Simulation summary

compound; space group; case; method; total energy in the local density approximation minus that of the lower structure in the attempt's report [meV/atom]
shandite-type Pd3Pb2S2; -; compare: structure; LDA against the same structure relaxed again; 9
Y-Ni-Ga compound YNiGa2; Cmcm; compare: structure; LDA against the same structure relaxed again; -9